Calculated properties

* an O vacancy with added 2 F near the interface of amorphous Al2O3 on amorphous InGaZnO4, 2.5 Å into the amorphous InGaZnO4 from interface 2: HSE06 (remark: one site in one model; includes a wider rearrangement of the stack; not checked against measurements) binding energy (positive if bound) relative to 2 separate atoms of interstitial F 6.3 Å into the amorphous InGaZnO4, Fermi level at the CBM of amorphous InGaZnO4 1.64 eV